Calculated properties

Cu2O(100) with 5.6 bridging OH per nm² (a model of copper's native oxide), reaction [C4H10O3P]* + Ru(tmm)(CO)3 → [C4H10O3P]Ru(tmm)(CO)2* + CO (Ru(tmm)(CO)3 = tricarbonyl(trimethylenemethane)ruthenium) at a full inhibitor layer of butylphosphonic acid (bound by BuPO3H2 + OH* → PC4H10O3* + H2O; 5.6 per nm²), 1.43 nm² cell; optB88-vdW//r2SCAN+rVV10 (remark: not checked against measurements; from a constrained structure, not a true saddle); ΔE‡ relative to the separated reactants: 6.44 eV; reaction barrier from the adsorbed state: 6.93 eV